Relaxed structures from a DFT study of AlCl2 adsorbed on Al/Co-terminated CoAl(110) precovered with 5.5 P per nm²

They can include metastable forms and reference structures, such as a clean host or a free molecule. Learned potentials proposed many of the starting structures, and made any amorphous part.

A slab (Al33Cl2Co32P5), relaxed in rev-vdW-DF2 with the first 32 atoms held:
72
Lattice="9.8332 0 0 -3.2777 9.2708 0 0 0 25" pbc="T T F"
Al 0 0 6
Co 2.458 0 6
Al 4.917 0 6
Co 7.375 0 6
Co -0.819 2.318 6
Al 1.639 2.318 6
Co 4.097 2.318 6
Al 6.555 2.318 6
Al -1.639 4.635 6
Co 0.819 4.635 6
Al 3.278 4.635 6
Co 5.736 4.635 6
Co -2.458 6.953 6
Al 0 6.953 6
Co 2.458 6.953 6
Al 4.917 6.953 6
Co 0.819 1.159 8.007
Al 3.278 1.159 8.007
Co 5.736 1.159 8.007
Al 8.194 1.159 8.007
Al 0 3.477 8.007
Co 2.458 3.477 8.007
Al 4.917 3.477 8.007
Co 7.375 3.477 8.007
Co -0.819 5.794 8.007
Al 1.639 5.794 8.007
Co 4.097 5.794 8.007
Al 6.555 5.794 8.007
Al -1.639 8.112 8.007
Co 0.819 8.112 8.007
Al 3.278 8.112 8.007
Co 5.736 8.112 8.007
Co 7.362 0.012 10.04
Al 9.826 0.005 9.987
Al 1.639 2.318 9.992
Co 4.113 2.309 10.041
Al 6.555 2.318 10.004
Co 8.998 2.326 10.04
Al -1.632 4.645 9.996
Co 0.823 4.642 10.024
Al 3.285 4.63 9.987
Co 5.749 4.623 10.041
Co 2.453 6.948 10.024
Co -2.452 6.959 10.026
Al 0 6.953 9.989
Al 4.917 6.953 9.992
Co -0.823 9.263 10.026
Al 1.632 9.261 9.996
Co 0.826 1.2 11.98
Co 2.452 3.436 11.98
Co -0.793 5.83 12.014
Co 4.133 5.814 11.98
Co 0.794 8.075 12.014
Co 5.699 8.092 11.98
Al 3.275 1.132 12.101
Al 8.244 1.124 12.146
Co 5.733 1.154 12.068
Al 0.003 3.504 12.102
Al 4.867 3.512 12.147
Co 7.378 3.481 12.068
Al 1.704 5.748 12.127
Al 6.58 5.806 12.101
Al 3.253 8.1 12.102
Al -1.704 8.158 12.135
P 1.64 2.317 13.665
P -1.592 4.706 13.74
P 4.918 6.952 13.665
P 1.588 9.203 13.74
P 6.555 2.318 13.756
Al 0.003 6.952 14.069
Cl 1.489 5.901 15.211
Cl -1.496 8.011 15.192

A slab (Al33Cl2Co32P5), relaxed in rev-vdW-DF2 with the first 32 atoms held:
72
Lattice="9.8332 0 0 -3.2777 9.2708 0 0 0 25" pbc="T T F"
Al 0 0 6
Co 2.458 0 6
Al 4.917 0 6
Co 7.375 0 6
Co -0.819 2.318 6
Al 1.639 2.318 6
Co 4.097 2.318 6
Al 6.555 2.318 6
Al -1.639 4.635 6
Co 0.819 4.635 6
Al 3.278 4.635 6
Co 5.736 4.635 6
Co -2.458 6.953 6
Al 0 6.953 6
Co 2.458 6.953 6
Al 4.917 6.953 6
Co 0.819 1.159 8.007
Al 3.278 1.159 8.007
Co 5.736 1.159 8.007
Al 8.194 1.159 8.007
Al 0 3.477 8.007
Co 2.458 3.477 8.007
Al 4.917 3.477 8.007
Co 7.375 3.477 8.007
Co -0.819 5.794 8.007
Al 1.639 5.794 8.007
Co 4.097 5.794 8.007
Al 6.555 5.794 8.007
Al -1.639 8.112 8.007
Co 0.819 8.112 8.007
Al 3.278 8.112 8.007
Co 5.736 8.112 8.007
Al 4.919 0.003 9.991
Co 7.369 0.006 10.03
Al 1.634 2.308 10.004
Co 4.103 2.312 10.042
Al 6.549 2.322 9.999
Co 9.007 2.321 10.03
Co 0.822 4.63 10.017
Al 3.272 4.639 10.005
Co 5.743 4.631 10.042
Al 8.192 4.632 9.991
Al 0.008 6.948 9.972
Co -2.454 6.961 10.034
Co 2.464 6.952 10.017
Al 4.924 6.961 10.004
Al -3.274 9.268 10.003
Co -0.826 9.264 10.034
Co -0.812 5.763 11.939
Co 0.851 8.116 11.939
Co 0.8 1.141 12.049
Co 2.406 3.427 11.996
Co 4.126 5.861 11.996
Co 5.746 8.137 12.049
Al 3.268 1.14 12.112
Co 5.741 1.188 12.083
Al 8.191 1.161 12.051
Al -0.012 3.474 12.12
Al 4.821 3.544 12.096
Co 7.35 3.462 12.083
Al 1.649 5.787 12.112
Al 6.571 5.81 12.112
Al 3.276 8.124 12.12
Al -1.569 8.063 12.175
P 1.673 2.329 13.73
P -1.564 4.769 13.711
P 4.917 6.918 13.73
P 1.538 9.156 13.711
P 6.392 2.433 13.762
Al -3.267 9.261 14.092
Cl -1.676 8.138 15.046
Cl 8.536 0.918 15.511

A slab (Al33Cl2Co32P5), relaxed in rev-vdW-DF2 with the first 32 atoms held:
72
Lattice="9.8332 0 0 -3.2777 9.2708 0 0 0 25" pbc="T T F"
Al 0 0 6
Co 2.458 0 6
Al 4.917 0 6
Co 7.375 0 6
Co -0.819 2.318 6
Al 1.639 2.318 6
Co 4.097 2.318 6
Al 6.555 2.318 6
Al -1.639 4.635 6
Co 0.819 4.635 6
Al 3.278 4.635 6
Co 5.736 4.635 6
Co -2.458 6.953 6
Al 0 6.953 6
Co 2.458 6.953 6
Al 4.917 6.953 6
Co 0.819 1.159 8.007
Al 3.278 1.159 8.007
Co 5.736 1.159 8.007
Al 8.194 1.159 8.007
Al 0 3.477 8.007
Co 2.458 3.477 8.007
Al 4.917 3.477 8.007
Co 7.375 3.477 8.007
Co -0.819 5.794 8.007
Al 1.639 5.794 8.007
Co 4.097 5.794 8.007
Al 6.555 5.794 8.007
Al -1.639 8.112 8.007
Co 0.819 8.112 8.007
Al 3.278 8.112 8.007
Co 5.736 8.112 8.007
Co 2.455 0.006 10.017
Al 4.918 0.003 9.99
Co 7.368 0.004 10.041
Al 1.643 2.327 10.003
Co 4.104 2.315 10.03
Al 6.562 2.313 9.998
Co 9.007 2.323 10.041
Co 0.825 4.643 10.034
Al 3.273 4.638 10.003
Co 5.741 4.63 10.03
Al 8.192 4.633 9.99
Co 2.453 6.945 10.034
Al 4.909 6.946 10.003
Al -0.008 6.959 9.972
Co 7.369 6.954 10.017
Al -3.273 9.267 10.005
Co -0.852 5.79 11.938
Co 0.813 8.144 11.938
Co 0.872 1.209 11.996
Co 2.478 3.495 12.048
Co 4.086 5.77 12.048
Co 5.706 8.046 11.996
Al 8.289 1.092 12.097
Al 3.289 1.162 12.12
Co 5.761 1.173 12.082
Co 7.37 3.448 12.082
Al 0.009 3.496 12.112
Al 4.919 3.475 12.05
Al 6.556 5.783 12.12
Al -1.649 8.119 12.111
Al 3.262 8.097 12.112
Al 1.568 5.845 12.176
P 1.607 2.305 13.729
P -1.544 4.754 13.711
P 4.918 6.987 13.729
P 1.559 9.142 13.711
P 6.719 2.202 13.762
Al 3.264 4.646 14.09
Cl 1.666 5.775 15.03
Cl 4.565 3.725 15.518

A slab (Al33Cl2Co32P5), relaxed in rev-vdW-DF2 with the first 32 atoms held:
72
Lattice="9.8332 0 0 -3.2777 9.2708 0 0 0 25" pbc="T T F"
Al 0 0 6
Co 2.458 0 6
Al 4.917 0 6
Co 7.375 0 6
Co -0.819 2.318 6
Al 1.639 2.318 6
Co 4.097 2.318 6
Al 6.555 2.318 6
Al -1.639 4.635 6
Co 0.819 4.635 6
Al 3.278 4.635 6
Co 5.736 4.635 6
Co -2.458 6.953 6
Al 0 6.953 6
Co 2.458 6.953 6
Al 4.917 6.953 6
Co 0.819 1.159 8.007
Al 3.278 1.159 8.007
Co 5.736 1.159 8.007
Al 8.194 1.159 8.007
Al 0 3.477 8.007
Co 2.458 3.477 8.007
Al 4.917 3.477 8.007
Co 7.375 3.477 8.007
Co -0.819 5.794 8.007
Al 1.639 5.794 8.007
Co 4.097 5.794 8.007
Al 6.555 5.794 8.007
Al -1.639 8.112 8.007
Co 0.819 8.112 8.007
Al 3.278 8.112 8.007
Co 5.736 8.112 8.007
Al 4.917 0 9.989
Co 7.37 0.013 10.038
Al 1.636 2.318 9.992
Co 4.112 2.317 10.033
Al 6.554 2.316 10.014
Co 8.997 2.322 10.035
Al -1.639 4.636 9.996
Co 0.822 4.638 10.017
Al 3.277 4.635 10
Co 5.742 4.622 10.044
Co 2.458 6.948 10.01
Co -2.449 6.964 10.037
Al -0.002 6.955 9.976
Al 4.92 6.953 10.001
Al -3.274 9.27 10.001
Co -0.829 9.259 10.019
Co 0.829 8.098 11.932
Al 3.278 1.146 12.043
Co 0.826 1.189 11.967
Co 2.426 3.462 11.982
Co -0.815 5.791 11.956
Co 4.116 5.829 12.005
Co 5.721 8.09 11.998
Al 8.253 1.122 12.146
Co 5.757 1.156 12.099
Al -0.002 3.486 12.108
Al 4.847 3.512 12.142
Co 7.373 3.464 12.091
Al 1.646 5.79 12.119
Al 6.572 5.799 12.089
Al 3.265 8.101 12.082
Al -1.637 8.124 12.36
P 1.738 2.249 13.674
P -1.585 4.802 13.714
P 4.955 6.94 13.677
P 1.451 9.203 13.697
P 6.529 2.343 13.782
Al 2.943 0.744 15.123
Cl -1.602 8.22 15.067
Cl 3.49 1.478 17.011

A slab (Al32Co32P5), relaxed in rev-vdW-DF2 with the first 32 atoms held:
69
Lattice="9.8332 0 0 -3.2777 9.2708 0 0 0 25" pbc="T T F"
Al 0 0 6
Co 2.458 0 6
Al 4.917 0 6
Co 7.375 0 6
Co -0.819 2.318 6
Al 1.639 2.318 6
Co 4.097 2.318 6
Al 6.555 2.318 6
Al -1.639 4.635 6
Co 0.819 4.635 6
Al 3.278 4.635 6
Co 5.736 4.635 6
Co -2.458 6.953 6
Al 0 6.953 6
Co 2.458 6.953 6
Al 4.917 6.953 6
Co 0.819 1.159 8.007
Al 3.278 1.159 8.007
Co 5.736 1.159 8.007
Al 8.194 1.159 8.007
Al 0 3.477 8.007
Co 2.458 3.477 8.007
Al 4.917 3.477 8.007
Co 7.375 3.477 8.007
Co -0.819 5.794 8.007
Al 1.639 5.794 8.007
Co 4.097 5.794 8.007
Al 6.555 5.794 8.007
Al -1.639 8.112 8.007
Co 0.819 8.112 8.007
Al 3.278 8.112 8.007
Co 5.736 8.112 8.007
Al 4.915 -0.001 9.996
Co 7.367 0.013 10.043
Al 9.831 0.001 9.993
Al 1.639 2.318 10.002
Co 4.111 2.315 10.042
Al 6.555 2.318 10.01
Co 8.999 2.321 10.043
Al -1.639 4.637 9.996
Co 0.823 4.639 10.019
Al 3.279 4.635 9.993
Co 5.743 4.624 10.042
Co 2.456 6.949 10.019
Co -2.457 6.959 10.019
Al -0.001 6.954 9.966
Al 4.916 6.953 10.002
Co -0.824 9.268 10.019
Co 0.832 1.181 12
Co 2.444 3.457 12.001
Co -0.814 5.804 11.955
Co 4.112 5.815 12.001
Co 0.812 8.104 11.954
Co 5.72 8.093 12
Al 3.276 1.141 12.099
Al 8.244 1.124 12.147
Co 5.737 1.164 12.088
Al 0.001 3.496 12.101
Al 4.865 3.514 12.149
Co 7.371 3.474 12.089
Al 1.646 5.789 12.125
Al 6.571 5.802 12.1
Al -1.648 8.118 12.126
Al 3.26 8.105 12.1
P 1.638 2.319 13.676
P -1.543 4.772 13.709
P 4.914 6.955 13.676
P 1.543 9.134 13.709
P 6.553 2.319 13.777
